DFT results

| Formula | Space group | System | Theory | Result |
|---|---|---|---|---|
| TiSi3 | P21/c | - | DFT-r2SCAN | calculated density 3.44 g cm⁻³; atomization energy per atom 4.97 eV/atom; total density of states (TDOS) at E_F 0.264 per eV per atom |
| Al4Ge3 | I-4m2 | - | DFT-r2SCAN | formation energy from the elements 0.07 eV/atom |
| Be3In2O4 | Cmm2 | - | DFT-r2SCAN | calculated density 5.19 g cm⁻³; formation energy with respect to competing phases 61 meV per atom; atomization energy per atom 5.33 eV/atom; total density of states (TDOS) at E_F 0.07 per eV per atom |
| Sn13Co4Na3 | Pm-3n | (110) surface plane, no spin | DFT-r2SCAN | work function φ 3.18 eV |